Simulation summary

Na3YBi2 (P-3m1, #164)
functional: HSE
calculated bandgap: 0.54 eV

NbS2I2 (C2/m, #12)
functional: HSE
calculated bandgap: 2.17 eV

RbLuF4 (Cmcm, #63)
functional: PBE0
calculated bandgap: 8.96 eV

CsInSBr2 (Cm, #8)
functional: r²SCAN+rVV10
calculated bandgap: 2.90 eV

ZrTiSe4 (P2/c, #13)
functional: r²SCAN+rVV10
calculated bandgap: 0.09 eV

Sc2Br3Cl3 (R3)
functional: HSE
calculated bandgap: 4.46 eV

LaOs2SiP (I4mm, #107)
functional: optB86b-vdW
calculated bandgap: 0.00 eV

SeBr2Cl2 (I-42m, #121)
functional: HSE
calculated bandgap: 3.23 eV

scandium orthoborate (C2/c, #15)
functional: HSE
calculated bandgap: 6.24 eV

LiNbNiZn (F-43m)
functional: GGA-PBE
calculated bandgap: 0.39 eV

B2CN2 (Cm)
functional: HSE
calculated bandgap: 2.09 eV

CaMn5As4 (P-3m1, #164)
functional: HSE
calculated bandgap: 0.71 eV